{"formula": "YInO3", "sg": "P63cm", "case": "Pt atom occupying an In lattice site, 1 in every 6 substituted", "xc": "HSE", "substitution energy E_sub [eV]": 4.19}